Calculated properties

According to transition-state theory on r2SCAN+rVV10, the reaction Ru(C6H6)(chd) → Ru(C6H6)* + chd (with further changes of bonds; Ru(C6H6)(chd) = (benzene)(1,3-cyclohexadiene)ruthenium) on amorphous SiO2 surface with an OH density of 4.1 nm⁻² (1.45 nm² surface unit cell, gas-phase pressure of 10 Pa) (remark: this method missed its lab check on sticking probabilities; a lower path may exist; one patch of a glass that a learned potential made; other bonds change too; the products lie above the transition state; the slab has a lower form) has an Ea(from adsorbed state, 250 °C) in the Arrhenius rate law of 1.52 eV, a base-10 logarithm of the Arrhenius A factor for reaction from the adsorbed precursor state in s⁻¹ at 250 °C of 12.8, a log10 of the forward rate constant from the adsorbed state (s⁻¹) at 250 °C of -1.8 and a log10 of the fraction of impinging molecules that react at 250 °C of -10.6. According to r²SCAN, an In atom (bonded to 5 O; 3.73 Å from the defect) at interstitial H (charge +1; as a hydroxyl; nearest metals In at 2.5 Å, In at 2.7 Å, In at 2.8 Å, In at 2.8 Å and In at 2.9 Å) in amorphous InZnO_x (In/Zn = 5/1) (remark: not checked against measurements; a learned potential made the glass; without the cell's charged background, about 0.2 eV higher per unit of positive charge; with the core hole its sign may differ) has an In 1s XPS binding energy shift (initial-state approximation) referenced to the mean of all In sites in the defect-free film of 0.01 eV and a ΔEB(In 1s, initial state) with respect to the same site in the defect-free cell of -0.03 eV. At the r²SCAN level, substitutional Ir on the Zr site in amorphous Ru50Zr50 (site average) (remark: a learned potential made the glass) shows a QTAIM charge of Ir of -1.16 e, a volume enclosed by the zero-flux surfaces around Ir of 21.4 Å³, a magnetic moment of Ir of 0.0 Bohr magnetons and a shortest Ir–X distance (X = any atom) of 2.69 Å. At the r2SCAN+rVV10 level, the 8-formula-unit BaTiO3 perovskite supercell with 1 Ca substituted for Ba (space group R3m, zero stress, pseudocubic axes with a ≤ b ≤ c) (remark: this method missed its lab check; functionals give different space groups; the cell is polar, so this may be a frozen ferroelectric's response) shows a soft TO mode frequency for E ∥ a of 77 1/cm, a soft-mode frequency ωs in the b direction of 77 1/cm, a polar soft-mode frequency ωSM along c of 77 1/cm, a proportion of the ionic dielectric response along a arising from the soft phonon of 0.28, a soft-mode share of the b-axis lattice permittivity of 0.28 and a soft-mode fraction of the ionic dielectric constant along c of 0.28.